DFT results

* Ir2NiGa in Fm-3m, No. 225: r2SCAN magnitude of the Ir spin magnetic moment with spin-orbit coupling 0.44 μ_B, magnitude of the Ni spin magnetic moment with spin-orbit coupling 1.08 μ_B, total ms (with SOC) 1.92 μB per formula unit
* Na2PuCuSb2 in Pmc21, No. 26: r²SCAN+rVV10 magnitude of the Pu spin magnetic moment with spin-orbit coupling 4.75 μ_B
* Hg6TiP4Cl7 in Pa-3, No. 205: r2SCAN magnitude of the Ti spin magnetic moment with spin-orbit coupling 0.79 μ_B
* ScNiPtIn in F-43m, No. 216: r2SCAN magnitude of the Ni spin magnetic moment with spin-orbit coupling 0.29 μ_B
* Fe2PdAu in P4/mmm, No. 123: r2SCAN magnitude of the Fe spin magnetic moment with spin-orbit coupling 3.24 μ_B, magnitude of the Pd spin magnetic moment with spin-orbit coupling 0.30 μ_B, total ms (with SOC) 6.65 μB per formula unit
* Pu4Cl5F4 in I4/m, No. 87: r²SCAN+U magnitude of the Pu spin magnetic moment with spin-orbit coupling 4.84 μ_B, total ms (with SOC) 22.45 μB per formula unit
* KCdNpBr6 in P-31c: r²SCAN+U magnitude of the Np spin magnetic moment with spin-orbit coupling 3.66 μ_B, total ms (with SOC) 3.89 μB per formula unit
* CoPtAl2 in P4/mmm, No. 123: r2SCAN magnitude of the Co spin magnetic moment with spin-orbit coupling 1.02 μ_B, total ms (with SOC) 0.89 μB per formula unit
* LiRaFeF6 in P312, No. 149: r²SCAN+U magnitude of the Fe spin magnetic moment with spin-orbit coupling 4.09 μ_B
* Hf3Fe2Ag in P4/mmm: r2SCAN magnitude of the Fe spin magnetic moment with spin-orbit coupling 1.47 μ_B
* Tl3CdNi2F9 in P-3m1: r²SCAN+U magnitude of the Ni spin magnetic moment with spin-orbit coupling 1.74 μ_B
* BaYb2Se4 in Pnma: r²SCAN+rVV10 magnitude of the Yb spin magnetic moment with spin-orbit coupling 0.58 μ_B